Computed values

OH-terminated amorphous SiO₂ (4.1 OH nm⁻²), reaction [C4H9O3P]H* + RuO4 → [C4H9O3P]ORuO2(OH)* at a full inhibitor layer of butylphosphonic acid (bound by BuPO3H2 + OH* → PC4H10O3* + H2O; 3.4 per nm²), A = 1.45 nm², P = 10 Pa by transition-state theory on optB88-vdW//r2SCAN+rVV10 (remark: not checked against measurements; one patch of a glass that a learned potential made; the slab has a lower form; with estimated vibrations) -> Arrhenius activation energy of the reaction from the adsorbed state (250 °C) 1.04 eV, log10 of the rate constant of the reaction from the adsorbed state in s⁻¹ (250 °C) 2.3, log10 of the reverse rate constant in s⁻¹ (250 °C) -1.6, log10 of the reaction probability per collision (250 °C) -8.2